| Crystal | Space group | System | Method | Remark | Band-edge overpotential for oxygen evolution χ(O₂) at pH 7 (HSE06) [eV] | HSE06 limiting driving force for water splitting at pH 7 on the most stable surface [eV] |
|---|---|---|---|---|---|---|
| BeZnAsI | Pna21, orthorhombic | (010) facet | band alignment (HSE06, as a correction to r²SCAN+rVV10) | about 0.3 eV less on a face of like energy; a learned potential puts a cut that couldn't be used 0.06 J/m² lower | 0.80 | 0.80 |